When 2H-MoSe₂ (P63/mmc) substitutionally doped with silicon to 6.7×10²⁰ cm⁻³ (2.08% of the selenium sites) (bulk layered compound, periodic impurities in the neutral charge state, lattice vectors from r2SCAN+rVV10 before doping, SOC off) is calculated with TASK on r2SCAN+rVV10 geometries (remark: not checked against measurements), the undoped-host energy of the conduction valley 0.25 of the way from K toward H, measured from the CBM is 0.032 eV, the doping-induced change in the separation from the CB minimum of the conduction valley at 0.25 of the way from K to H is -0.012 eV, the Ev − Ev,K (undoped host) is 0.330 eV and the change on doping in the depth of the valence valley at K below the valence band edge is -0.113 eV.